Simulation summary

MgCu2In2S5 in Cm, +4.5% biaxial strain in the (010) plane
functional: HSE03
cell volume per atom: 23.2 A^3/atom